formula	system	theory	remark	change in work function after coating, taken as the vacuum-level step with band bending neglected [eV]
bare m-ZrO2(001) surface	ordered monolayer of the alcohol C10H5F17O (R-OH → RO* + H*, R = 1H,1H,2H,2H-perfluorodecyl, H* on a surface anion), molecular coverage 3.73 nm⁻², 1 per periodic cell	BEEF-vdW on rev-vdW-DF2 geometries	this kind of calculation missed its lab check; such changes were mostly too negative; the surface may rebuild to a lower form	0.79
bare TiO2(110) in the rutile structure	ordered monolayer of the thiol C12H23F3S (R-SH → RS* + H*, R = 12,12,12-trifluorododecyl, H* on a surface anion), molecular coverage 3.92 nm⁻², 3 per periodic cell	r2SCAN+rVV10 on rev-vdW-DF2 geometries	this kind of calculation missed its lab check; sensitive to the slab's thickness; such changes were mostly too negative; not every molecule is bonded to the surface; protons moved, so the layer isn't quite the equation's product	1.37
bare GaN(10-10) surface	ordered monolayer of the phosphonic acid C11H23O3P (R-PO(OH)2 → RPO3H* + H*, R = undec-10-enyl, H* on a surface anion), molecular coverage 2.43 nm⁻², 2 per periodic cell	optB88-vdW on rev-vdW-DF2 geometries	this kind of calculation missed its lab check; such changes were mostly too negative; protons moved, so the layer isn't quite the equation's product	0.95
bare ZnO(10-10) in the wurtzite structure	ordered monolayer of the thiol C11H22S (R-SH → RS* + H*, R = undec-10-enyl, H* on a surface anion), molecular coverage 3.98 nm⁻², 2 per periodic cell	r2SCAN+rVV10 on rev-vdW-DF2 geometries	this kind of calculation missed its lab check; such changes were mostly too negative	-0.46